formula, space group, system, method, remark, result
InGaZnO4, P2/m, "H_i–N_O complex, Ga and Zn ordered in rows, charge 0, on the O site with 2 Ga at 1.90 Å and 2 Zn at 1.99 to 2.34 Å, atom: N with 1 H at 1.02 Å, 2 Ga at 1.92 Å and 1 Zn at 2.01 Å, part of the defect", r2SCAN ΔSCF, such values missed their lab check, ΔE_B(N 1s) relative to N_O (q = -1) 1.67 eV; initial-state N 1s binding-energy shift with respect to the N_O defect with charge -1 1.19 eV; final-state screening term in ΔE_B(N 1s) relative to N_O(q = -1) 0.48 eV
Σ5 (210)[001] symmetric tilt grain boundary in rutile TiO2, -, -, DFT-HSE06, not checked against measurements; may depend on the cell's size; a lower structure may exist, work of separation (W_sep) 0.93 J m⁻²